PBEsol + Boltzmann transport with a constant mean free path run on ZrIn3 (I4/mmm, No. 139), relaxed using the r2SCAN functional (remark: the same calculation in r2SCAN missed its lab check; so anisotropic that a polycrystal's value can lie far from the mean) finished: ordinary R_H at 295 K (H ∥ a, low-field limit, negative if electron-like) = -1.67 ×10⁻¹⁰ m³/C, ordinary Hall coefficient R_0 in the low-field limit (T = 295 K, H ∥ c, negative for electrons) = -0.698 ×10⁻¹⁰ m³/C, ordinary Hall coefficient R_0 in the weak-field limit at 295 K, averaged over directions (negative for electron-like carriers) = -1.35 ×10⁻¹⁰ m³/C
rev-vdW-DF2//r²SCAN+rVV10 run on H-adsorbed Rh(111) (θ = 12.1 H/nm², initially adsorbate-free surface), removal of one surface atom as Rh(g), 0.75 nm² supercell (remark: not checked against measurements; an upper bound; its electronic state is in doubt; r2SCAN+rVV10's magnetism here may be an artefact) finished: ΔE_removal at the most favorable site found, with any ligands drawn from the surface = 7.27 eV
ωB97M-V/SMD//B3LYP-D4 run on H2SO4-promoted Si–N hydrolysis of the silicon nitride model cluster Si(NH2)3-NHSiH3 in water, associative mechanism, 3 additional explicit waters, preformed etchant complex at 1 mol/L (remark: this method missed its lab check; the change with temperature is unreliable; probably overstates the barrier, as another protonated group would leave first; another path, with a much lower barrier, may be taken instead; ωB97M-V's Si-N barriers are far below those from measured etch rates) finished: maximum Gibbs energy rise from the reactants or any minimum to a later transition state at 80 °C = 36.8 kJ/mol, log10(k_Eyring/s⁻¹) per bond at 80 °C with 1 mol/L pre-associated etchant = 7.4, maximum Gibbs energy rise from the reactants or any minimum to a later transition state at 160 °C = 37.6 kJ/mol, log10(k_Eyring/s⁻¹) per bond at 160 °C with 1 mol/L pre-associated etchant = 8.4
optB88-vdW//rev-vdW-DF2 run on AlH3(N(CH3)3) on the (111) surface of copper (remark: the same calculation in rev-vdW-DF2 missed its lab check) finished: adsorption energy E_ads (negative = bound) = -1.51 eV, formation energy relative to Al(s), CH4(g), NH3(g) and H2(g) = 0.87 eV
optB88-vdW//r²SCAN+rVV10 run on amorphous SiO2 surface with an OH density of 4.1 nm⁻², reaction O-H* + MoCp2H2 → O-MoH(C5H5)2* + H2 (MoCp2H2 = bis(cyclopentadienyl)dihydridomolybdenum) at a full inhibitor layer of (dimethylamino)trimethylsilane (bound by SiMe3(NMe2) + H* → SiC3H9* + C2H7N; 2.8 per nm²), less one molecule per cell,, surface cell area 1.45 nm² (remark: not checked against measurements; one patch of a glass that a learned potential made; the slab has a lower form) finished: final-state energy with products adsorbed, relative to reactants at infinite separation = -0.24 eV, net reaction energy with reactants and products at infinite separation = -0.31 eV
HSE06 on r²SCAN+rVV10 geometries run on Ba:ZrO2 in the antipolar Pbca phase, 3.12 cation% Ba, with compensating V_O on 1.56% of O sites, film constrained in plane to the (111) net of the polar phase, biaxially strained by +3%, own lowest-energy orientation, alloy modeled by one Zr31BaO63 SQS (remark: not checked against measurements) finished: computed electronic band gap (counting any defect levels) = 5.18 eV
PBEsol ΔSCF on r²SCAN+rVV10 geometries run on OH-terminated amorphous Al2O3 (7.2 OH nm⁻²), surface Al atom (bonded to 4 O, and to Cl of the adsorbate; 1.5 Å below the adsorbate-free surface's top heavy atom) beside reacted HCl (split into Cl (on Al) and H (on O)), at a coverage of 0.90/nm² (remark: its lab check passed, but had no case like this; one small patch, and a learned potential made the glass; the surface is metastable, as it has a lower form; its calibration, in a metal, may not carry over; other products may be lower) finished: Al 2p3/2 XPS binding energy referred to the vacuum level of the surface before adsorption and calibrated to a single measured peak = 79.64 eV
LAK on r²SCAN geometries run on amorphous In2O3 (a-In2O3), In atom (neighbours O at 2.09, 2.13, 2.15, 2.19, 2.24 and 2.47 Å; nearest metal In at 3.27 Å; 5.08 Å from the defect) at an O vacancy (charge +1; the missing O was bonded to 4 In; nearest metals In at 2.0 Å, In at 2.3 Å, In at 2.4 Å, In at 2.8 Å and In at 4.0 Å) (remark: a learned potential made the glass; it may ionize in a larger cell; this form is never the stable one in HSE06) finished: s-channel spin population in the atom's projector augmented-wave sphere = 0.003 electrons, p contribution to the atom's net spin in its projector augmented-wave (PAW) sphere = 0.003 electrons, net spin of d character in the atom's projector augmented-wave sphere = 0.002 electrons
transition-state theory on r²SCAN-D4//PBE0-D3(BJ) run on gas-phase reaction ZrCp(OiPr)3 → ZrCpH(OiPr)2 + Me2CO (remark: not checked against measurements; the saddle lies below the separated products) finished: base-10 logarithm of the high-pressure limiting rate constant (in s⁻¹) at 200 °C = -8.5, base-10 logarithm of the high-pressure limiting rate constant (in s⁻¹) at 300 °C = -4.8, base-10 logarithm of the high-pressure limiting rate constant (in s⁻¹) at 400 °C = -2.1
HSE06 on r²SCAN+rVV10 geometries run on calcium and tantalum co-doped GaN, rocksalt phase, at 16.7% and 8.33% of the cation sites, respectively, stress-free, Ga36Ca8Ta4N48 SQS supercell, one configuration (remark: not checked against measurements) finished: ΔE_v relative to wurtzite (anion alignment) = -0.18 eV, conduction band edge position relative to the wurtzite conduction band edge, aligned at the anions = 0.06 eV
PBEsol (partly with r²SCAN force constants) + T-matrix and Boltzmann transport run on beta-Si3N4 (P63/m), In on Si's site, charge -1, no free-carrier scattering, 1e20 defects/cm³ (remark: the same calculation in r2SCAN missed its lab check on dopants that give free carriers; the defect's scattering is probably a little low; this method makes the pure crystal's conductivity far too high) finished: average phonon-defect scattering rate at 2 THz due to force-constant changes only = 1.3 ns⁻¹, average phonon-defect scattering rate at 3 THz due to force-constant changes only = 14 ns⁻¹, average phonon-defect scattering rate at 4 THz due to force-constant changes only = 27 ns⁻¹, average phonon-defect scattering rate at 6 THz due to force-constant changes only = 200 ns⁻¹, average phonon-defect scattering rate at 8 THz due to force-constant changes only = 170 ns⁻¹, average phonon-defect scattering rate at 12 THz due to force-constant changes only = 100 ns⁻¹
r2SCAN run on InGaZnO4 in a low-density amorphous state at 4.75 g/cm³, Zn atom (bonded to 4 O; 2.51 Å from the defect) at interstitial H (charge +1; as a hydroxyl; nearest metals Ga at 2.4 Å, Zn at 2.5 Å, Zn at 2.7 Å, Zn at 2.7 Å and Zn at 3.2 Å) (remark: not checked against measurements; a learned potential made the glass; without the cell's charged background, about 0.2 eV higher per unit of positive charge; with the core hole its sign may differ) finished: initial-state ΔBE(Zn 1s) vs. the Zn mean in the defect-free film = -0.03 eV, Zn 1s binding energy shift in the initial-state approximation, relative to the same atom without the defect = 0.34 eV
rev-vdW-DF2 run on atomic H adsorbed on Al/Ni-terminated NiAl(110) precovered with 3.7 (Cp) per nm², supercell area of 1.64 nm² finished: adsorbate net charge from Bader charge analysis = -0.44 e, ΔΦ (after minus before adsorption) = -0.02 eV, wavenumber of the stiffest harmonic adsorbate mode = 1098 cm-1
PBEsol + defect scattering theory run on Pd2Si (P-62m) (remark: not checked against measurements; the crystal distorts easily, so it may depend on the cell; a host atom left its site as it relaxed; may depend on the cell's size; may not be converged with the cell's size) finished: residual resistivity per at.% excess Si (dilute limit, Si interstitials as the compensating defect) = 60.9 micro-ohm cm
PBE0-D3(BJ)//ωB97X-D3(BJ) run on gas-phase ion-pair formation e⁻ + LaH(OMe)2 → La(OMe)2⁺ + H⁻ + e⁻ (remark: not checked against measurements) finished: 0 K thermochemical threshold energy = 6.88 eV
RPBE run on CaSi (Cmcm, No. 63), Ca interstitial (remark: the same calculation in r2SCAN missed its lab check on diffusion in compounds) finished: migration barrier along the a axis = 0.64 eV, Q_a (E_f + E_m), stoichiometric crystal at 300 °C = 4.38 eV, activation energy for migration along [001] = 1.07 eV, activation energy for diffusion along c (formation + migration), stoichiometric crystal at 300 °C = 4.82 eV